{"compound": "lone N₂ molecule on free-standing graphene with an N_4-divacancy complex, i.e. 4 rim atoms replaced by N", "method": "r²SCAN+rVV10", "remark": "the gas bonds to the opening on its way, and may stay there; the molecule splits and forms again on the way", "zero-point correction to the energy relative to the free gas (at the transition state for passing through) [eV]": 0.052}
{"compound": "one Xe atom on free-standing monolayer h-BN with a 13-atom hole (the three rings about one B) whose 9 rim atoms each carry one H", "method": "r²SCAN+rVV10", "zero-point correction to the energy relative to the free gas (at the transition state for passing through) [eV]": 0.008}